Simulation summary

Crystal & Space group & System & Method & Remark & Result & experiment \\
\hline
PdGa2Te4 & No. 12 & spin-restricted & r2SCAN+rVV10 & - & ρ 6.25 g/cm^3; cohesion energy 3.31 eV atom⁻¹; Fermi-level density of states 0.165 per eV per atom & - \\
PdGaAl & No. 129 & - & r²SCAN & - & atomic volume 17.2 Å³ per atom & - \\
Al2IrO5 & No. 12 & - & r²SCAN & - & ρ 6.03 g/cm^3; decomposition energy ΔE_d (compound minus competing phases) 134 meV per atom; cohesion energy 5.85 eV atom⁻¹ & - \\
Zn11Sn3Ge4Sb2Te10 & No. 119 & (001)-oriented surface & r2SCAN+rVV10 & - & surface energy per unit area 0.57 J m⁻² & - \\
wadsleyite (Mg2SiO4) & Imma & (001) surface & r²SCAN & may be polar & surface energy per unit area 2.19 J m⁻² & - \\
Ru2IrO7 & Cc & - & r2SCAN+rVV10 & - & calculated energy gap 0.00 eV & - \\
Ti2OSe2 & No. 123 & - & r2SCAN+rVV10 & - & calculated min. direct gap 0.63 eV & - \\
NbCoB & No. 59 & - & r²SCAN & - & largest atom-resolved magnetic moment 1.22 μ_B; J_s 0.00 T; absolute spin polarisation at the Fermi level 0.00 %; energy of the lowest non-ferromagnetic order relative to the ferromagnetic state -8 meV per magnetic atom & - \\
NiSbAs & No. 9 & - & HSEsol & - & E_form -0.22 eV atom⁻¹ & - \\
YSnVS5 & No. 55 & - & r2SCAN+rVV10 & - & largest atom-resolved magnetic moment 1.62 μ_B; J_s 0.00 T; energy of the lowest non-ferromagnetic order relative to the ferromagnetic state -2 meV per magnetic atom & - \\
BaFe2O4 & I41/a & - & r²SCAN & - & ρ 5.46 g/cm^3; decomposition energy ΔE_d (compound minus competing phases) 210 meV per atom; cohesion energy 5.22 eV atom⁻¹ & BaFe2O4 (hexagonal, P63/mmc): density = 4.78 g/cm³ (298 K, X-ray) \\
MnFe3B2 & No. 42 & - & r²SCAN & - & atomic volume 9.3 Å³ per atom & - \\
SrRu2S5 & No. 36 & - & r²SCAN & - & magnetic moment per atom 0.00 μB/atom & - \\
Mn4Pd3Pt & No. 139 & - & r²SCAN & - & reaction energy ΔE_rxn for loss of manganese as a solid 0.81 eV per Mn atom & - \\
LaMnO3 & No. 185 & - & r2SCAN+U & the magnetic order is undecided & magnetic moment per atom 0.00 μB/atom & - \\
half-Heusler MnNiAs & - & - & r²SCAN & - & calculated energy gap 0.00 eV & - \\
Lu2HgSiO6 & No. 15 & - & r2SCAN+rVV10 & - & magnetic moment per atom 0.00 μB/atom & - \\
AlGe3N5 & P63/m & - & r²SCAN & - & E_form -0.41 eV atom⁻¹ & - \\
Ta6ReAu & Pm-3 & (321) surface & r²SCAN & - & surface energy per unit area 2.96 J m⁻² & - \\
Ca3Ti2VN6 & No. 11 & - & r²SCAN & - & modulus of rigidity (G) 62 GPa; Young's modulus 161 GPa & - \\
Ag2HfGeO5 & Pnma & - & r2SCAN+rVV10 & - & ρ 8.40 g/cm^3; decomposition energy ΔE_d (compound minus competing phases) 33 meV per atom; cohesion energy 5.44 eV atom⁻¹ & - \\
TiMnH & P4/nmm & - & r²SCAN & - & atomic volume 11.1 Å³ per atom & - \\
ScSiBi4 & No. 13 & - & r2SCAN+rVV10 & - & magnetic moment per atom 0.00 μB/atom & - \\
Na3CdBiO & Cmcm & - & r2SCAN with spin-orbit coupling & - & E_inv (r2SCAN, negative for inverted bands) -0.54 eV & - \\
AlSe & No. 194 & - & r2SCAN+rVV10 & - & ρ 3.51 g/cm^3; cohesion energy 4.04 eV atom⁻¹ & - \\
CaBiO(PO4) & No. 14 & - & r2SCAN+rVV10 & - & atomic volume 14.5 Å³ per atom & - \\
Bi2NiS5 & No. 166 & - & r2SCAN+rVV10 & - & atomic volume 24.1 Å³ per atom & - \\
half-Heusler TiRhSb & F-43m & - & r²SCAN & - & calculated energy gap 0.94 eV & - \\
Rh2WO6 & No. 136 & - & HSEsol & - & atomic volume 10.4 Å³ per atom & - \\
MgAuInSe2 & P-3 & - & r2SCAN+rVV10 & - & E_form -0.79 eV atom⁻¹ & - \\
V2O5 & Cm & - & r2SCAN+rVV10 & - & E_form -2.47 eV atom⁻¹ & V2O5 (Pmmn): formation enthalpy = -373 kcal/mol (298 K) \\
C15 ScFe2 & - & - & r²SCAN & - & ρ 5.96 g/cm^3; decomposition energy ΔE_d (compound minus competing phases) -76 meV per atom; cohesion energy 4.62 eV atom⁻¹; Fermi-level density of states 0.63 per eV per atom & - \\